First-principles data

Within DFT (r2SCAN), Ca2Au3Ga5 (space group Ibam) is found to have a gold 5d occupation number per atom of 9.6, a normalized first moment of the occupied Au 5d projected density of states about EF of -5.25 eV, a gallium 4s occupation number per atom of 1.3, a normalized first moment of the occupied Ga 4s projected density of states about EF of -6.50 eV, a gallium 4p occupation number per atom of 2.5 and a normalized first moment of the occupied Ga 4p projected density of states about EF of -3.32 eV. Within DFT (r2SCAN), In3V4Ti2C3 (space group C2/c) is found to have a titanium 3d occupation number per atom of 2.9, a normalized first moment of the occupied Ti 3d projected density of states about EF of -2.58 eV, a vanadium 3d occupation number per atom of 3.9, a normalized first moment of the occupied V 3d projected density of states about EF of -2.46 eV, an indium 5s occupation number per atom of 1.1 and a normalized first moment of the occupied In 5s projected density of states about EF of -5.99 eV. BiBa8Sb3Br4 (space group R-3m) was studied in r2SCAN+rVV10, where its barium 5p occupation number per atom equals 6.0, its mean energy of the filled barium 5p states measured from the valence band edge equals -13.38 eV, its bismuth 6s occupation number per atom equals 1.8, its mean energy of the filled bismuth 6s states measured from the valence band edge equals -8.98 eV, its bismuth 6p occupation number per atom equals 5.0 and its mean energy of the filled bismuth 6p states measured from the valence band edge equals -0.43 eV. Within r2SCAN+rVV10, Cs2RbTl3Br6 (space group C2/m) is found to have a thallium 6p occupation number per atom of 0.8, a bromine 4p occupation number per atom of 5.6 and a mean energy of the filled bromine 4p states measured from the valence band edge of -1.21 eV.